DFT results

cubic GaAs, Ga–Ga defect pair (GaAs–GaAs), spin-1/2 center with charge -1 and roughly C1 symmetry | r2SCAN on HSE06 geometries (remark: sensitive to the k-mesh) | total net spin on arsenic atoms 0.45 electrons | total net spin on gallium atoms 0.55 electrons